| crystal | space group | case | functional | remark | result |
|---|---|---|---|---|---|
| amorphous Si3N4 with 4.3 NH2 and 4.3 NH per nm² | - | B atom (bonded to 3 F, and to N of the surface) of intact adsorbed BF3, coverage 0.86 per nm² | PBEsol ΔSCF on r2SCAN+rVV10 geometries | not checked against measurements; one small patch, and a learned potential made the glass; the surface is metastable, as it has a lower form | ΔBE(B 1s) vs. gas-phase BF3 (reference B bonded to 3 F) -4.90 eV |
| hydroxylated monoclinic ZrO2(-111), with 4.5 bridging OH per nm² | - | B atom (in B2H6; bonded to 3 H, and to O of the surface) of reacted B2H6 (rearranged), coverage 0.75 per nm² | HSE06 ΔSCF on r2SCAN+rVV10 geometries | not checked against measurements; other products may be lower | ΔEB(B 1s) relative to B coordinated by 4 H and one B in B2H6 gas -1.55 eV |
| diamond cubic Si | - | B_Si–F_i complex, charge 0, atom: B with 4 Si at 2.01 to 2.09 Å, part of the defect | r2SCAN ΔSCF | such values missed their lab check, which had only other elements; one k-point can split like atoms by about 0.3 eV | B 1s XPS chemical shift vs. B on the Si site (q = -1) 0.26 eV; initial-state contribution to the B 1s core-level shift relative to substitutional B on the Si site in charge state -1 0.21 eV; B 1s XPS shift due to final-state effects (referenced to boron substituting for silicon in the -1 charge state) 0.05 eV |
| wurtzite GaN | P63mc | B on Ga's site next to interstitial N, charge -1, atom: B with 4 N at 1.44 to 1.70 Å, part of the defect | r2SCAN ΔSCF | such values missed their lab check, which had only other elements | B 1s XPS chemical shift vs. B on the Ga site (q = 0) -1.49 eV; initial-state contribution to the B 1s core-level shift relative to substitutional B on the Ga site in charge state 0 -1.60 eV; B 1s XPS shift due to final-state effects (referenced to boron substituting for gallium in the 0 charge state) 0.11 eV |
| diamond (C) | - | B_C–O_C complex, charge +1, atom: B with 3 C at 1.55 Å and 1 O at 1.69 Å, part of the defect | HSE06 ΔSCF on r2SCAN geometries | such values missed their lab check, which had only other elements | B 1s XPS chemical shift vs. B on the C site (q = -1) 3.99 eV |
| hydroxylated (0001) slab of wurtzite ZnO (bridging OH: 5.6 nm⁻²) | - | B atom (in BCl; bonded to Cl, and to 2 O of the surface) of reacted BCl3 (split into BCl (on O) and 2 × Cl (on Zn)), at a coverage of 0.92/nm² | HSE06 ΔSCF on r2SCAN+rVV10 geometries | not checked against measurements; the slab has an unscreened polarization field; other products may be lower | ΔBE(B 1s) vs. gas-phase BCl3 (reference B bonded to 3 Cl) -4.27 eV |
| bare C54-TiSi2(001) | - | B atom (bonded to 3 F, and to Si of the surface) of intact adsorbed BF3, coverage 0.64 per nm² | RPBE ΔSCF on r2SCAN+rVV10 geometries | not checked against measurements; the thin slab distorts; the surface is metastable, as it has a lower form | B 1s binding energy shift relative to B bonded to 3 F in gas-phase BF3, with the work function of the adsorbate-free surface added -6.46 eV |
| c-BN | - | C_N–Va_B complex, charge -2, atom: B with 1 C at 1.55 Å and 3 N at 1.55 to 1.61 Å, 1.6 Å from the defect | PBEsol ΔSCF on r2SCAN geometries | such values missed their lab check, which had only other elements | B 1s binding energy shift with respect to the pristine bulk -2.10 eV |